Calculated properties

| Compound | Space group | System | Theory | Remark | Result |
|---|---|---|---|---|---|
| monoclinic ZrO2 | P21/c | Al_Zr-V_O complex, global-minimum configuration found for each charge state | HSE06 | the supercell may bias an open shell's anisotropy; a doubtful electronic state; not checked against measurements | ΔE^f (q = 0, hydrostatic, ΔV/V0 = -1.5%) -62 meV; ΔE^f (q = 0, hydrostatic, ΔV/V0 = +1.5%) 58 meV; change in defect formation energy at -2% biaxial strain in the (001) plane for charge state 0 -270 meV; change in defect formation energy at +2% biaxial strain in the (001) plane for charge state 0 154 meV; change in defect formation energy at -1% strain under uniaxial stress along [100], charge state 0 -12 meV; change in defect formation energy at +1% strain under uniaxial stress along [100], charge state 0 13 meV |
| HfZrO4 | Pc | C on O's site next to F on O's site, an ordered alloy, in its lowest form at each charge | HSE06 | not checked against measurements | formation enthalpy change ΔHf of the defect (q = -1, EF = E_VBM) at -1.5% hydrostatic volumetric strain 147 meV; formation enthalpy change ΔHf of the defect (q = -1, EF = E_VBM) at +1.5% hydrostatic volumetric strain -134 meV; change in defect formation energy at -2% biaxial strain in the (001) plane for charge state -1, with the Fermi level at the VBM 207 meV; change in defect formation energy at +2% biaxial strain in the (001) plane for charge state -1, with the Fermi level at the VBM -171 meV; formation energy relative to the unstrained crystal at -1% strain under [100] uniaxial stress, charge -1, Fermi energy at the valence band edge -6 meV; formation energy relative to the unstrained crystal at +1% strain under [100] uniaxial stress, charge -1, Fermi energy at the valence band edge 9 meV |
| MgO | - | V_O, global-minimum configuration found for each charge state | HSE06 | the supercell may bias an open shell's anisotropy; not checked against measurements | formation enthalpy change ΔHf of the defect (q = +1, EF = E_VBM) at -1.5% hydrostatic volumetric strain 38 meV; formation enthalpy change ΔHf of the defect (q = +1, EF = E_VBM) at +1.5% hydrostatic volumetric strain -41 meV; change in defect formation energy at -2% biaxial strain in the (001) plane for charge state +1, with the Fermi level at the VBM 110 meV; change in defect formation energy at +2% biaxial strain in the (001) plane for charge state +1, with the Fermi level at the VBM -54 meV; formation energy relative to the unstrained crystal at -1% strain under [110] uniaxial stress, charge +1, Fermi energy at the valence band edge 48 meV; formation energy relative to the unstrained crystal at +1% strain under [110] uniaxial stress, charge +1, Fermi energy at the valence band edge 26 meV |
| Ge | - | Y_Ge, global-minimum configuration found for each charge state | HSE06 | - | formation enthalpy change ΔHf of the defect (q = -1, EF = E_VBM) at -1.5% hydrostatic volumetric strain 72 meV; formation enthalpy change ΔHf of the defect (q = -1, EF = E_VBM) at +1.5% hydrostatic volumetric strain -76 meV; formation energy relative to the unstrained crystal at -2% biaxial strain in the (001) plane, most stable orientation, defect charge -1, Fermi energy at the valence band edge -20 meV; formation energy relative to the unstrained crystal at +2% biaxial strain in the (001) plane, most stable orientation, defect charge -1, Fermi energy at the valence band edge -353 meV; E_form(ε = -1%) − E_form(ε = 0), uniaxial σ ∥ [110], q = -1, EF = EV, lowest-energy orientation -70 meV; E_form(ε = +1%) − E_form(ε = 0), uniaxial σ ∥ [110], q = -1, EF = EV, lowest-energy orientation -108 meV |
| C54 TiSi2 | Fddd | vanadium (V, which isn't a vacancy) on Ti's site | PBEsol | not checked against measurements | ΔE^f (hydrostatic, ΔV/V0 = -1.5%) -64 meV; ΔE^f (hydrostatic, ΔV/V0 = +1.5%) 62 meV; change in defect formation energy at -2% biaxial strain in the (001) plane -147 meV; change in defect formation energy at +2% biaxial strain in the (001) plane 121 meV; formation energy change ΔE_form (uniaxial stress ∥ [100], -1% strain) -31 meV; formation energy change ΔE_form (uniaxial stress ∥ [100], +1% strain) 28 meV |
| L12 Al3Sc | Pm-3m | In on Al's site | PBEsol | not checked against measurements | ΔE^f (hydrostatic, ΔV/V0 = -1.5%) 57 meV; ΔE^f (hydrostatic, ΔV/V0 = +1.5%) -55 meV; strain-induced change in formation energy for the most favourable defect orientation, (001) biaxial strain of -2% 113 meV; strain-induced change in formation energy for the most favourable defect orientation, (001) biaxial strain of +2% -124 meV; change in defect formation energy at -1% strain under uniaxial stress along [100], most favorable orientation 18 meV; change in defect formation energy at +1% strain under uniaxial stress along [100], most favorable orientation -26 meV |
| orthorhombic HfO2 | Pca21 | C_O-Mg_Hf complex, global-minimum configuration found for each charge state | HSE06 | not checked against measurements | formation enthalpy change ΔHf of the defect (q = +2, EF = E_VBM) at -1.5% hydrostatic volumetric strain 81 meV; formation enthalpy change ΔHf of the defect (q = +2, EF = E_VBM) at +1.5% hydrostatic volumetric strain -100 meV; change in defect formation energy at -2% biaxial strain in the (001) plane for charge state +2, with the Fermi level at the VBM 133 meV; change in defect formation energy at +2% biaxial strain in the (001) plane for charge state +2, with the Fermi level at the VBM -195 meV; formation energy relative to the unstrained crystal at -1% strain under [100] uniaxial stress, charge +2, Fermi energy at the valence band edge 26 meV; formation energy relative to the unstrained crystal at +1% strain under [100] uniaxial stress, charge +2, Fermi energy at the valence band edge -31 meV |
| Si | - | As_Si-As_Si complex, global-minimum configuration found for each charge state | HSE06 | the pair may not be bound | formation enthalpy change ΔHf of the defect (q = +1, EF = E_VBM) at -1.5% hydrostatic volumetric strain 58 meV; formation enthalpy change ΔHf of the defect (q = +1, EF = E_VBM) at +1.5% hydrostatic volumetric strain -58 meV; formation energy relative to the unstrained crystal at -2% biaxial strain in the (001) plane, most stable orientation, defect charge +1, Fermi energy at the valence band edge 164 meV; formation energy relative to the unstrained crystal at +2% biaxial strain in the (001) plane, most stable orientation, defect charge +1, Fermi energy at the valence band edge 45 meV; E_form(ε = -1%) − E_form(ε = 0), uniaxial σ ∥ [110], q = +1, EF = EV, lowest-energy orientation 64 meV; E_form(ε = +1%) − E_form(ε = 0), uniaxial σ ∥ [110], q = +1, EF = EV, lowest-energy orientation -21 meV |